At the r²SCAN + harmonic transition-state theory level, a Si dangling bond back-bonded to three Si atoms near the Al2O3/Si(001) interface (0.5 Å into the Si from interface 2, the lower (001) face of Si against Al2O3, total charge +1, reaction: Si-H + H in a bond of the channel → bare Si + H2) (remark: one path at one site in one model; only H's modes are counted; no tunnelling; the same calculation in HSE06 missed its lab check) shows a kH/kD for the forward reaction at 125 °C of 2.1, a kH/kD for the forward reaction at 400 °C of 1.7, a H/D KIE for the reverse step at 125 °C of 2.4 and a H/D KIE for the reverse step at 400 °C of 2.1.

At the r²SCAN + harmonic transition-state theory level, oxygen vacancy (V_O) close to the interface between amorphous SiO2 and amorphous InGaZnO4 (model 2) (5.4 Å into the amorphous SiO2 from interface 1, total charge 0, reaction: Si-Si + H2S → Si-SH + H-Si) (remark: one path at one site in one model; an end point may not be fully relaxed; more than one step, with one saddle converged; the path dips below its start; only H's modes are counted; no tunnelling; not checked against measurements) shows a kH/kD for the forward reaction at 125 °C of 2.2 and a kH/kD for the forward reaction at 400 °C of 1.8.

At the r²SCAN + harmonic transition-state theory level, an O vacancy near the monoclinic-HfO2(001)/amorphous-SiO2 interface (2.5 Å into the monoclinic HfO2 from interface 1, total charge +1, reaction: H in the O vacancy → the vacancy + H on a nearby anion) (remark: one path at one site in one model; only H's modes are counted; no tunnelling; not checked against measurements) shows a kH/kD for the forward reaction at 125 °C of 1.1, a kH/kD for the forward reaction at 400 °C of 1.2, a H/D KIE for the reverse step at 125 °C of 2.9 and a H/D KIE for the reverse step at 400 °C of 2.1.

At the r²SCAN + harmonic transition-state theory level, a regular O atom near the interface of amorphous SiO2 on β-Ga2O3(-201) (5.8 Å into the amorphous SiO2 from interface 2, total charge +1, reaction: among the atoms of O-H, a step that breaks O-H and forms O-H) (remark: one path at one site in one model; a more direct path may be much lower; only H's modes are counted; no tunnelling; not checked against measurements) shows a kH/kD for the forward reaction at 125 °C of 2.8, a kH/kD for the forward reaction at 400 °C of 1.9, a H/D KIE for the reverse step at 125 °C of 3.5 and a H/D KIE for the reverse step at 400 °C of 2.3.